Simulation summary

## O4 Si1 Sn1 [P4̄2₁m], neutral v_Si, 24-atom cell
DFT (PBEsol) results
net μ_spin per cell: 3.972 Bohr magnetons
largest atomic spin magnetic moment: 0.527 Bohr magnetons

## CdI2-type HfS₂, two-dimensional structure, 1 layer
r2SCAN+D3(BJ) results
ionisation energy: 6.70 eV

## C1 Cs1 N1 S1 (100) [Pnma], 4.1 Å film
r2SCAN meta-GGA results
average nearest-neighbor distance ⟨dNN⟩: 1.768 Å
z_max − z_min of the slab's atomic positions: 3.811 Å
shortest interatomic distance d_min: 1.180 Å

## CoNiSi4 [P4/mmm], neutral Co vacancy, 24-atom cell, from the pure elements
DFT-LDA results
remark: doubtful: it includes the strain energy of another functional's geometry
energy of formation: 3.49 eV

## Ni, neutral Niᵢ, 27-atom cell
DFT (PBE) results
remark: doubtful: the average over energy may be far from the value at the Fermi level itself, and can even change the other way
spin polarization near the Fermi level: -62.39 %

## Hf1 O4 Ti1 [I4̄m2]
mBJ results
calculated band gap Eg: 3.22 eV
experiment: Hf1 O4 Ti1 (orthorhombic, Pbcn): optical gap = 3.42 eV (film, as deposited, indirect allowed transition, XPS Hf:Ti 0.48:0.52, optical absorption)

## gamma-Ni₂SiO₄, Al_Ni, 1 in 8
DFT (PBE) results
substitution energy E_sub: -4.11 eV

## GaAl2B3As6 [Cm]
DFT (PBE) results
mean interatomic distance between aluminum and its 4 nearest neighbouring atoms: 2.433 Å
mean interatomic distance between boron and its 4 nearest neighbouring atoms: 2.160 Å